Relaxed structures from a DFT study of the gas-phase reaction MoH2Cp2 + Si(OOH)(OSiH3)3 → MoH(OOSi(OSiH3)3)Cp2 + H2; second reactant: a molecular model of a hydroperoxide, surface modeled: silica

They can include metastable forms and fragments. Learned potentials proposed many of the starting structures.

The reactants' complex (10 C, 22 H, 1 Mo, 5 O and 4 Si atoms, singlet), relaxed in ωB97X-D3(BJ):
42
pbc="F F F"
Mo -0.192 -1.875 -0.958
C -0.986 -1.941 -3.04
H -1.96 -2.364 -3.277
C 0.257 -2.656 -3.034
H 0.406 -3.709 -3.266
C 1.281 -1.712 -2.735
H 2.344 -1.928 -2.656
C 0.681 -0.438 -2.548
H 1.2 0.484 -2.291
C -0.728 -0.565 -2.731
H -1.45 0.249 -2.701
C -2.091 -2.878 -0.365
H -2.875 -3.109 -1.084
C -1.993 -1.672 0.403
H -2.691 -0.836 0.402
C -0.857 -1.814 1.254
H -0.5 -1.066 1.96
C -0.266 -3.083 1.017
H 0.62 -3.471 1.516
C -1.016 -3.752 0.009
H -0.83 -4.756 -0.367
H 0.524 -0.568 -0.203
H 1.339 -2.35 -0.5
O -1.16 1.429 -0.144
H -0.8 0.528 -0.348
O 0.014 2.25 -0.31
Si 0.55 2.461 1.254
O 1.732 3.556 1.136
Si 1.874 5.141 0.716
H 2.686 5.241 -0.521
H 0.532 5.731 0.484
H 2.557 5.864 1.816
O -0.645 2.986 2.202
Si -2.17 2.472 2.552
H -2.528 3.055 3.87
H -3.137 2.944 1.533
H -2.22 0.991 2.653
O 1.145 1.084 1.863
Si 2.525 0.211 1.642
H 2.25 -1.196 2.011
H 3 0.307 0.241
H 3.576 0.751 2.544
